crystal  symmetry  system  theory  remark  specific surface energy [J/m2]
Sc3Ru3BP2  P-62m  (10-10) surface, 16.9 Å film  SevenNet-0 (machine-learned potential)  -  1.63
palladium aluminum germanide Pd7AlGe2  I4/mmm  (1 0 0) slab, 6.0 Å slab  hybrid DFT (HSE06)  doubtful: it includes the strain energy of another functional's geometry  1.27
Hg3SeTe2  Imm2  (010) surface, 6.8 Å film  r²SCAN+D3(BJ)-ATM+SOC  doubtful: it includes the strain energy of another functional's geometry  0.26
Li2NbVSe4  P-6m2  (11-20) surface, 6.8 Å film  DFT-PBEsol  -  1.15
BaAl2Sn2  P4/nmm  (100) surface, 5.1 Å film  hybrid DFT (HSE06)  doubtful: it includes the strain energy of another functional's geometry  0.53
lead tin selenide Pb3SnSe4  C2/m  (0 1 0) slab, 4.3 Å slab  PET-MAD-S 1.6 (machine-learned potential)  -  0.20
Hf4CN3(1 1 0)  P4/mmm  9.1 Å slab  SevenNet-0 (machine-learned potential)  -  1.20
MnFe2PdNi2 intermetallic  P4mm  (1 1 0) slab, 7.4 Å slab  DFT (r2SCAN)  doubtful: it includes the strain energy of another functional's geometry  1.91
cadmium zinc sulfide CdZnS2  P-4m2  (1 0 0) slab, 13.8 Å slab  r²SCAN+SOC  doubtful: it includes the strain energy of another functional's geometry  0.48
TiMoN  P4/nmm  (100) surface, 4.6 Å film  PET-MAD-S 1.6 (machine-learned potential)  -  3.26
chromium nitride Cr8N  P4_2/mnm  (1 0 0) slab, 16.5 Å slab  OFR2  doubtful: it includes the strain energy of another functional's geometry  3.13
lanthanum cobalt boride LaCo4B4  P4_2/n  (0 0 1) slab, 5.6 Å slab  DFT-PBEsol  -  2.78